First-principles data

formula	system	theory	remark	result
dissociation of adsorbed HCOOH into adsorbed HCOO and H on O-precovered Mo(110) (6.2 O atoms per nm²)	A = 1.12 nm²	RPBE//rev-vdW-DF2	the barrier may be too high, as the path starts above the reactants' lowest state	reverse activation barrier from the separately adsorbed products 1.36 eV; ETS(covered) − ETS(clean), both relative to the gas phase 0.19 eV
dissociation of adsorbed HF into F* and H* on Rh(111) at a F precoverage of 13.9 nm⁻²	A = 1.01 nm²	r2SCAN+rVV10//rev-vdW-DF2	the same calculation in rev-vdW-DF2 missed its lab check on clean surfaces' barriers; an adsorbed atom has sunk below the surface; the products may have a lower form, or attract; the slab's lower magnetic state isn't used	reverse activation barrier from the separately adsorbed products 0.01 eV
elementary step *N₂H₄ → 2 *NH₂ on Ir(111) in the presence of 7.8 preadsorbed NH species per nm²	A = 1.03 nm²	RPBE//rev-vdW-DF2	the barrier may be too high, as the path starts above the reactants' lowest state; the layer rearranges into a higher form than its reference, and a lower one may exist	reverse activation barrier from the separately adsorbed products 1.50 eV; ETS(covered) − ETS(clean), both relative to the gas phase 1.57 eV
reaction H2* → 2 H* on Ru(0001) precovered with 2.9 tmm per nm²	1.02 nm² cell, tmm: trimethylenemethane	optB88-vdW//rev-vdW-DF2	the same calculation in rev-vdW-DF2 missed its lab check on clean surfaces' barriers	reverse activation barrier from the separately adsorbed products 0.57 eV; transition-state energy referenced to the vapour-phase reactant -0.14 eV; ETS(covered) − ETS(clean), both relative to the gas phase 0.25 eV
reaction CH* → C* + H* on Al/Sc-terminated Al3Sc(111) precovered with 14.6 N per nm²	A = 1.16 nm²	RPBE//rev-vdW-DF2	the surface itself rearranges; the layer rearranges into a higher form than its reference, and a lower one may exist; the layer rearranges into a lower form than its reference; the layer has a lower arrangement that the search missed; the barrier may be too high, as the path starts above the reactants' lowest state; counts from the reactant's rearranged layer; may include a further rebuilding of the surface	reverse activation barrier from the separately adsorbed products 3.21 eV
the reaction NiCl* → Ni* + Cl* on Al/Ni-terminated NiAl(110) precovered with 6.4 CH per nm²	0.94 nm² cell	optB88-vdW//rev-vdW-DF2	the same calculation in rev-vdW-DF2 missed its lab check on clean surfaces' barriers; the layer rearranges into a lower form than its reference; the surface itself rearranges; the layer has a lower arrangement that the search missed; counts from the reactant's rearranged layer	reverse activation barrier from the separately adsorbed products 0.57 eV
Cl–H bond cleavage (HCl* → Cl* + H*) on the N-covered (9.7 atoms/nm²) Si termination of tetragonal MoSi₂(112)	A = 1.24 nm²	r2SCAN+rVV10//rev-vdW-DF2	the same calculation in rev-vdW-DF2 missed its lab check on clean surfaces' barriers; the surface itself rearranges; the layer rearranges into a lower form than its reference; the layer has a lower arrangement that the search missed; the barrier may be too high, as the path starts above the reactants' lowest state; may include a further rebuilding of the surface	reverse activation barrier from the separately adsorbed products 2.84 eV
the reaction SiH2Cl2* → SiH2Cl* + Cl* on Si-terminated C54-TiSi2(111) precovered with 8.8 Br per nm²	1.36 nm² cell	r2SCAN+rVV10//rev-vdW-DF2	the same calculation in rev-vdW-DF2 missed its lab check on clean surfaces' barriers; the surface itself rearranges; an adsorbed state may be short-lived; the layer has a lower arrangement that the search missed; counts from the reactant's rearranged layer; the top may be too high, as its layer is in a higher form than the reactant's; the search may have missed a lower arrangement of the layer; may include a further rebuilding of the surface; the layer is metastable; only an estimate, as no saddle converged	reverse activation barrier from the separately adsorbed products 2.47 eV